r2SCAN meta-GGA predicts that Hf2Zr2C2SeS (P3m1) (P3m1 order with 37% unlike pairs) has a V/N of 15.7 A^3/atom.
DFT (PBEsol) predicts that Ti5Co (#65) has a calculated density of 5.459 g cm⁻³, a mean nearest-neighbor separation of 2.587 Å, an a of 4.410 Å, a lattice parameter b of 13.53 Å, a c-axis length of 3.043 Å and an average Ti-site bond length (12 nearest neighbors) of 2.822 Å.
DFT (PBEsol) gives KHF2 (R-3m) a ΔEf of -2.34 eV atom⁻¹. When KHF2 (I4/mcm) is measured, the formation enthalpy is -219.98 kcal/mol (298 K).
r2SCAN meta-GGA gives Tl3MnCl5 (#140) a net spin moment of 0.56 μB per atom.